formula; symmetry; case; theory; result
NiPd4Au6; C2/m; double counting: fixed, bands: r2scan, kelvin: 600; r2SCAN+DMFT at 600 K with a fixed double counting, paramagnetic; "PM-state E_gap (DMFT) 0.0 eV; largest dynamically screened local magnetic moment along a single axis in the paramagnetic phase (DMFT) 0.70 Bohr magnetons; largest instantaneous local magnetic moment along one axis from DMFT 1.02 Bohr magnetons"
YFe2Al2C; P4/mmm; double counting: fixed, bands: r2scan, kelvin: 600; r2SCAN+DMFT at 600 K with a fixed double counting, paramagnetic; "PM-state E_gap (DMFT) 0.0 eV; correlation-induced mass enhancement calculated with DMFT 1.22; Sommerfeld constant per formula unit calculated within DMFT 7.0 mJ/(mol K²); largest dynamically screened local magnetic moment along a single axis in the paramagnetic phase (DMFT) 0.12 Bohr magnetons; largest instantaneous local magnetic moment along one axis from DMFT 1.64 Bohr magnetons"
Y5Fe2Ni; P3m1; double counting: fixed, bands: pbesol, kelvin: 600; PBEsol+DMFT at 600 K with a fixed double counting, paramagnetic; "PM-state E_gap (DMFT) 0.0 eV; correlation-induced mass enhancement calculated with DMFT 1.40; Sommerfeld constant per formula unit calculated within DMFT 47.6 mJ/(mol K²); largest dynamically screened local magnetic moment along a single axis in the paramagnetic phase (DMFT) 0.80 Bohr magnetons; largest instantaneous local magnetic moment along one axis from DMFT 1.91 Bohr magnetons"
Sr2Ti2RuN5; Immm; double counting: fixed, bands: r2scan, kelvin: 600; r2SCAN+DMFT at 600 K with a fixed double counting, paramagnetic; "PM-state E_gap (DMFT) 0.0 eV; correlation-induced mass enhancement calculated with DMFT 1.48; Sommerfeld constant per formula unit calculated within DMFT 22.3 mJ/(mol K²); largest dynamically screened local magnetic moment along a single axis in the paramagnetic phase (DMFT) 0.51 Bohr magnetons; largest instantaneous local magnetic moment along one axis from DMFT 1.57 Bohr magnetons"
Ba6Nb3Mo4O21; R-3; double counting: following, bands: r2scan, kelvin: 600; r2SCAN+DMFT at 600 K, paramagnetic; "PM-state E_gap (DMFT) 0.0 eV; largest dynamically screened local magnetic moment along a single axis in the paramagnetic phase (DMFT) 1.31 Bohr magnetons; largest instantaneous local magnetic moment along one axis from DMFT 2.07 Bohr magnetons"
MnPd4Ag; P4/mmm; u: 5.1, double counting: fixed, bands: r2scan, kelvin: 600; r2SCAN+DMFT at 600 K with U = 5.1 eV and a fixed double counting, paramagnetic; "PM-state E_gap (DMFT) 0.0 eV; largest dynamically screened local magnetic moment along a single axis in the paramagnetic phase (DMFT) 4.16 Bohr magnetons; largest instantaneous local magnetic moment along one axis from DMFT 4.24 Bohr magnetons"
V3CrGe4; R3; double counting: fixed, bands: r2scan, kelvin: 600; r2SCAN+DMFT at 600 K with a fixed double counting, paramagnetic; "PM-state E_gap (DMFT) 0.0 eV; correlation-induced mass enhancement calculated with DMFT 1.45; Sommerfeld constant per formula unit calculated within DMFT 19.0 mJ/(mol K²); largest dynamically screened local magnetic moment along a single axis in the paramagnetic phase (DMFT) 0.68 Bohr magnetons; largest instantaneous local magnetic moment along one axis from DMFT 2.19 Bohr magnetons"
Co13Ir2Pd2B2; P2/m; double counting: fixed, bands: pbesol, kelvin: 600; PBEsol+DMFT at 600 K with a fixed double counting, paramagnetic; "PM-state E_gap (DMFT) 0.0 eV; correlation-induced mass enhancement calculated with DMFT 3.27; Sommerfeld constant per formula unit calculated within DMFT 509.6 mJ/(mol K²); largest dynamically screened local magnetic moment along a single axis in the paramagnetic phase (DMFT) 1.30 Bohr magnetons; largest instantaneous local magnetic moment along one axis from DMFT 1.77 Bohr magnetons"